Co2As2O7 [C2/m] | r²SCAN+U | density ρ: 5.55 g cm⁻³
cobalt iron vanadium oxide (CoFe₄VO₈) [C2/m, No. 12] | r2SCAN meta-GGA | density ρ: 5.26 g cm⁻³ | energy relative to the most stable decomposition products: 5 meV/atom | crystal binding energy relative to isolated atoms: 5.40 eV atom⁻¹ | density of states at the Fermi level: 0.39 per eV per atom
Mn3Rh4Al [P4/mmm] | r2SCAN meta-GGA | density ρ: 9.09 g cm⁻³ | energy relative to the most stable decomposition products: 3 meV/atom | crystal binding energy relative to isolated atoms: 5.01 eV atom⁻¹ | density of states at the Fermi level: 0.66 per eV per atom
Sn(TeO₃)₂ [P2₁/c, No. 14] | GGA-PBE | density ρ: 4.56 g cm⁻³ | energy relative to the most stable decomposition products: 3 meV/atom | crystal binding energy relative to isolated atoms: 4.17 eV atom⁻¹
copper tantalum tungsten sulfide (CuTaW₂S₆) [P6₃/mcm, No. 193] | r²SCAN+rVV10 | density ρ: 7.93 g cm⁻³ | energy relative to the most stable decomposition products: 43 meV/atom | crystal binding energy relative to isolated atoms: 5.67 eV atom⁻¹
CdCN₂ (cadmium carbodiimide) [R3, No. 146] | r²SCAN+rVV10 | density ρ: 4.70 g cm⁻³ | energy relative to the most stable decomposition products: 168 meV/atom | crystal binding energy relative to isolated atoms: 4.54 eV atom⁻¹
ordered Zr₀.₅Ti₀.₅Co₂ [R3̄m, No. 166] | r2SCAN meta-GGA | density ρ: 7.84 g cm⁻³ | energy relative to the most stable decomposition products: 63 meV/atom | crystal binding energy relative to isolated atoms: 5.10 eV atom⁻¹ | density of states at the Fermi level: 0.60 per eV per atom
tungsten iron cobalt boride (W₄FeCoB₄) [P4/mnc, No. 128] | r2SCAN meta-GGA | density ρ: 14.30 g cm⁻³ | energy relative to the most stable decomposition products: 46 meV/atom | crystal binding energy relative to isolated atoms: 6.96 eV atom⁻¹ | density of states at the Fermi level: 0.33 per eV per atom
LiBa2OsO6 [Fm-3m] | GGA-PBE | density ρ: 6.94 g cm⁻³ | energy relative to the most stable decomposition products: -88 meV/atom | crystal binding energy relative to isolated atoms: 5.32 eV atom⁻¹ | density of states at the Fermi level: 0.53 per eV per atom
LuBiTeO₆ [P2₁2₁2, No. 18] | GGA-PBE | density ρ: 7.69 g cm⁻³ | crystal binding energy relative to isolated atoms: 4.91 eV atom⁻¹
RbFeN2 [Fd-3m] | r2SCAN meta-GGA | density ρ: 4.53 g cm⁻³ | energy relative to the most stable decomposition products: 177 meV/atom | crystal binding energy relative to isolated atoms: 3.75 eV atom⁻¹ | density of states at the Fermi level: 0.49 per eV per atom
calcium magnesium manganese hydride (CaMg₂MnH₈) [P3̄m1, No. 164] | r2SCAN meta-GGA | density ρ: 2.31 g cm⁻³ | energy relative to the most stable decomposition products: 26 meV/atom | crystal binding energy relative to isolated atoms: 2.62 eV atom⁻¹